La7Pd3 (P63mc), relaxed using the r2SCAN functional; DFT-r2SCAN; ballistic conductance per area (across the (0001) plane): 0.300 ×10¹⁵ S/m²; ballistic conductance per area (across the (10-10) plane): 0.212 ×10¹⁵ S/m²; ballistic conductance per area (across the (11-20) plane): 0.215 ×10¹⁵ S/m²; ballistic conductance per area (across the (10-11) plane): 0.272 ×10¹⁵ S/m²
ZrGeTe (P4/nmm), relaxed using the r2SCAN functional; DFT-HSE06; ballistic conductance per area (across the (001) plane): 0.0721 ×10¹⁵ S/m²; ballistic conductance per area (across the (100) plane): 0.297 ×10¹⁵ S/m²; ballistic conductance per area (across the (110) plane): 0.275 ×10¹⁵ S/m²; ballistic conductance per area (across the (101) plane): 0.282 ×10¹⁵ S/m²; ballistic conductance per area (across the (111) plane): 0.267 ×10¹⁵ S/m²
B2 ScPd, relaxed using the r2SCAN functional; LAK; ballistic conductance per area (across the (001) plane): 0.841 ×10¹⁵ S/m²; ballistic conductance per area (across the (110) plane): 0.962 ×10¹⁵ S/m²; ballistic conductance per area (across the (111) plane): 1.02 ×10¹⁵ S/m²
Au2Ga (Cmc21), DFT-r2SCAN optimised structure, a0 < c0 < b0; DFT-HSE06; ballistic conductance per area (across the (111) plane): 0.307 ×10¹⁵ S/m²
NaTl (Cmcm), r2SCAN structure, axes c < b < a; DFT-HSE06; ballistic conductance per area (across the (001) plane): 0.496 ×10¹⁵ S/m²; ballistic conductance per area (across the (100) plane): 0.263 ×10¹⁵ S/m²; ballistic conductance per area (across the (010) plane): 0.525 ×10¹⁵ S/m²; ballistic conductance per area (across the (110) plane): 0.459 ×10¹⁵ S/m²; ballistic conductance per area (across the (101) plane): 0.479 ×10¹⁵ S/m²; ballistic conductance per area (across the (011) plane): 0.492 ×10¹⁵ S/m²
Rb2Au3 (Immm), r²SCAN geometry, a < b < c setting; DFT-PBEsol; ballistic conductance per area (across the (111) plane): 0.299 ×10¹⁵ S/m²
Sr2Pt2Cd (Immm), r²SCAN geometry, a < b < c setting; LAK; ballistic conductance per area (across the (001) plane): 0.316 ×10¹⁵ S/m²; ballistic conductance per area (across the (100) plane): 0.494 ×10¹⁵ S/m²; ballistic conductance per area (across the (010) plane): 0.492 ×10¹⁵ S/m²; ballistic conductance per area (across the (110) plane): 0.512 ×10¹⁵ S/m²; ballistic conductance per area (across the (101) plane): 0.488 ×10¹⁵ S/m²; ballistic conductance per area (across the (011) plane): 0.463 ×10¹⁵ S/m²
YPdSn (Pnma), r²SCAN meta-GGA geometry, axes labelled c, a, b from longest to shortest; DFT-PBEsol; ballistic conductance per area (across the (111) plane): 0.430 ×10¹⁵ S/m²
orthorhombic RuB2, DFT-r2SCAN optimised structure, a0 < c0 < b0; DFT-PBEsol; ballistic conductance per area (across the (111) plane): 0.373 ×10¹⁵ S/m²
osbornite (TiN); LAK (remark: not checked against measurements); ballistic conductance per area (across the (001) plane): 1.13 ×10¹⁵ S/m²; ballistic conductance per area (across the (110) plane): 1.26 ×10¹⁵ S/m²; ballistic conductance per area (across the (111) plane): 1.32 ×10¹⁵ S/m²; ballistic conductance per area (mean over all planes): 1.25 ×10¹⁵ S/m²
SrCu2Ga (R-3m), relaxed using the r2SCAN functional; LAK; ballistic conductance per area (across the (0001) plane): 0.222 ×10¹⁵ S/m²; ballistic conductance per area (across the (10-10) plane): 0.730 ×10¹⁵ S/m²; ballistic conductance per area (across the (11-20) plane): 0.716 ×10¹⁵ S/m²; ballistic conductance per area (across the (10-11) plane): 0.711 ×10¹⁵ S/m²
Zr2Ga3 (Fdd2), geometry optimized at the r²SCAN level, axis convention c < a < b; DFT-HSE06; ballistic conductance per area (across the (001) plane): 0.475 ×10¹⁵ S/m²; ballistic conductance per area (across the (100) plane): 0.336 ×10¹⁵ S/m²; ballistic conductance per area (across the (010) plane): 0.305 ×10¹⁵ S/m²; ballistic conductance per area (across the (110) plane): 0.333 ×10¹⁵ S/m²; ballistic conductance per area (across the (101) plane): 0.439 ×10¹⁵ S/m²; ballistic conductance per area (across the (011) plane): 0.456 ×10¹⁵ S/m²
tetragonal BaNi2As2 (I4/mmm), r2SCAN structure; r2SCAN + spin-orbit coupling; ballistic conductance per area (across the (001) plane): 0.306 ×10¹⁵ S/m²; ballistic conductance per area (across the (100) plane): 0.747 ×10¹⁵ S/m²; ballistic conductance per area (across the (110) plane): 0.745 ×10¹⁵ S/m²; ballistic conductance per area (across the (101) plane): 0.724 ×10¹⁵ S/m²; ballistic conductance per area (across the (111) plane): 0.731 ×10¹⁵ S/m²
YNi2Si2 (I4/mmm); RPBE (remark: not checked against measurements); ballistic conductance per area (across the (001) plane): 0.804 ×10¹⁵ S/m²; ballistic conductance per area (across the (100) plane): 0.652 ×10¹⁵ S/m²; ballistic conductance per area (across the (110) plane): 0.625 ×10¹⁵ S/m²; ballistic conductance per area (across the (101) plane): 0.699 ×10¹⁵ S/m²; ballistic conductance per area (across the (111) plane): 0.654 ×10¹⁵ S/m²; ballistic conductance per area (mean over all planes): 0.718 ×10¹⁵ S/m²
Y5Ge3C (P63/mcm), r2SCAN structure; LAK; ballistic conductance per area (across the (0001) plane): 0.383 ×10¹⁵ S/m²; ballistic conductance per area (across the (10-10) plane): 0.134 ×10¹⁵ S/m²; ballistic conductance per area (across the (11-20) plane): 0.134 ×10¹⁵ S/m²; ballistic conductance per area (across the (10-11) plane): 0.306 ×10¹⁵ S/m²
Mg3Hg (R32), relaxed using the r2SCAN functional; DFT-PBEsol; ballistic conductance per area (across the (0001) plane): 0.443 ×10¹⁵ S/m²; ballistic conductance per area (across the (10-10) plane): 0.465 ×10¹⁵ S/m²; ballistic conductance per area (across the (11-20) plane): 0.459 ×10¹⁵ S/m²; ballistic conductance per area (across the (10-11) plane): 0.461 ×10¹⁵ S/m²
L12 LuPt3 (Pm-3m), relaxed using the r2SCAN functional; DFT-HSE06; ballistic conductance per area (across the (001) plane): 0.639 ×10¹⁵ S/m²; ballistic conductance per area (across the (110) plane): 0.669 ×10¹⁵ S/m²; ballistic conductance per area (across the (111) plane): 0.704 ×10¹⁵ S/m²
CaPdIn4 (Cmcm), DFT-r2SCAN optimised structure, a0 < c0 < b0; r2SCAN + spin-orbit coupling; ballistic conductance per area (across the (001) plane): 0.427 ×10¹⁵ S/m²; ballistic conductance per area (across the (100) plane): 0.516 ×10¹⁵ S/m²; ballistic conductance per area (across the (010) plane): 0.382 ×10¹⁵ S/m²; ballistic conductance per area (across the (110) plane): 0.513 ×10¹⁵ S/m²; ballistic conductance per area (across the (101) plane): 0.493 ×10¹⁵ S/m²; ballistic conductance per area (across the (011) plane): 0.436 ×10¹⁵ S/m²
Sc4NCl6 (Pbam), geometry optimized at the r²SCAN level, axis convention c < a < b; LAK; ballistic conductance per area (across the (001) plane): 0.313 ×10¹⁵ S/m²; ballistic conductance per area (across the (100) plane): 0.0403 ×10¹⁵ S/m²; ballistic conductance per area (across the (010) plane): 0.0401 ×10¹⁵ S/m²; ballistic conductance per area (across the (110) plane): 0.0402 ×10¹⁵ S/m²; ballistic conductance per area (across the (101) plane): 0.300 ×10¹⁵ S/m²; ballistic conductance per area (across the (011) plane): 0.301 ×10¹⁵ S/m²
antiperovskite Ni3CdN, relaxed using the r2SCAN functional; r2SCAN + spin-orbit coupling; ballistic conductance per area (across the (001) plane): 0.551 ×10¹⁵ S/m²; ballistic conductance per area (across the (110) plane): 0.543 ×10¹⁵ S/m²; ballistic conductance per area (across the (111) plane): 0.536 ×10¹⁵ S/m²
TiOsGe (Ima2), geometry optimized at the r²SCAN level, axis convention c < a < b; DFT-r2SCAN; ballistic conductance per area (across the (111) plane): 0.166 ×10¹⁵ S/m²
YNiGa4 (Cmcm), DFT-r2SCAN optimised structure, a0 < c0 < b0; DFT-HSE06; ballistic conductance per area (across the (111) plane): 0.512 ×10¹⁵ S/m²
Rh2P (Fm-3m), relaxed using the r2SCAN functional; DFT-HSE06; ballistic conductance per area (across the (001) plane): 0.794 ×10¹⁵ S/m²; ballistic conductance per area (across the (110) plane): 0.765 ×10¹⁵ S/m²; ballistic conductance per area (across the (111) plane): 0.778 ×10¹⁵ S/m²
AuCu3-type YTl3 (Pm-3m), r2SCAN structure; DFT-r2SCAN; ballistic conductance per area (across the (001) plane): 0.638 ×10¹⁵ S/m²; ballistic conductance per area (across the (110) plane): 0.644 ×10¹⁵ S/m²; ballistic conductance per area (across the (111) plane): 0.631 ×10¹⁵ S/m²
ZrNi2Si2 (I4/mmm), r2SCAN structure; DFT-PBEsol; ballistic conductance per area (across the (001) plane): 0.905 ×10¹⁵ S/m²; ballistic conductance per area (across the (100) plane): 0.706 ×10¹⁵ S/m²; ballistic conductance per area (across the (110) plane): 0.680 ×10¹⁵ S/m²; ballistic conductance per area (across the (101) plane): 0.753 ×10¹⁵ S/m²; ballistic conductance per area (across the (111) plane): 0.690 ×10¹⁵ S/m²
Nb3Al2N (P4132), relaxed using the r2SCAN functional; DFT-r2SCAN; ballistic conductance per area (across the (001) plane): 0.201 ×10¹⁵ S/m²; ballistic conductance per area (across the (110) plane): 0.201 ×10¹⁵ S/m²; ballistic conductance per area (across the (111) plane): 0.203 ×10¹⁵ S/m²
CaCuBi (P63/mmc), r2SCAN structure; DFT-r2SCAN (remark: without dispersion, so weakly bound layers or chains may lie too far apart; its Fermi surface is small, so slight doping could change this greatly; it has a gap, or nearly one, in some functional, so may be no metal); ballistic conductance per area (across the (0001) plane): 0.00648 ×10¹⁵ S/m²; ballistic conductance per area (across the (10-10) plane): 0.0148 ×10¹⁵ S/m²; ballistic conductance per area (across the (11-20) plane): 0.0150 ×10¹⁵ S/m²; ballistic conductance per area (across the (10-11) plane): 0.0137 ×10¹⁵ S/m²
LaCu2 (P6/mmm), relaxed using the r2SCAN functional; r2SCAN + spin-orbit coupling; ballistic conductance per area (across the (0001) plane): 0.508 ×10¹⁵ S/m²; ballistic conductance per area (across the (10-10) plane): 0.689 ×10¹⁵ S/m²; ballistic conductance per area (across the (11-20) plane): 0.714 ×10¹⁵ S/m²; ballistic conductance per area (across the (10-11) plane): 0.645 ×10¹⁵ S/m²
NbRh (Pmma); RPBE (remark: not checked against measurements; the lattice has imaginary phonons at 295 K in one or more functionals); ballistic conductance per area (across the (111) plane): 1.01 ×10¹⁵ S/m²; ballistic conductance per area (mean over all planes): 0.912 ×10¹⁵ S/m²
CaNiN (P42/mmc); DFT-HSE06 (remark: not checked against measurements; this method has a lower state, which isn't used); ballistic conductance per area (across the (001) plane): 0.0618 ×10¹⁵ S/m²; ballistic conductance per area (across the (100) plane): 0.616 ×10¹⁵ S/m²; ballistic conductance per area (across the (110) plane): 0.751 ×10¹⁵ S/m²; ballistic conductance per area (across the (101) plane): 0.552 ×10¹⁵ S/m²; ballistic conductance per area (across the (111) plane): 0.708 ×10¹⁵ S/m²; ballistic conductance per area (mean over all planes): 0.545 ×10¹⁵ S/m²
MoIr3 (P63/mmc), relaxed using the r2SCAN functional; r2SCAN + spin-orbit coupling; ballistic conductance per area (across the (0001) plane): 0.731 ×10¹⁵ S/m²; ballistic conductance per area (across the (10-10) plane): 0.717 ×10¹⁵ S/m²; ballistic conductance per area (across the (11-20) plane): 0.708 ×10¹⁵ S/m²; ballistic conductance per area (across the (10-11) plane): 0.804 ×10¹⁵ S/m²
LaAuSb2 (P4/nmm), relaxed using the r2SCAN functional; LAK (remark: without dispersion, so weakly bound layers or chains may lie too far apart); ballistic conductance per area (across the (001) plane): 0.0848 ×10¹⁵ S/m²; ballistic conductance per area (across the (100) plane): 0.387 ×10¹⁵ S/m²; ballistic conductance per area (across the (110) plane): 0.328 ×10¹⁵ S/m²; ballistic conductance per area (across the (101) plane): 0.359 ×10¹⁵ S/m²; ballistic conductance per area (across the (111) plane): 0.316 ×10¹⁵ S/m²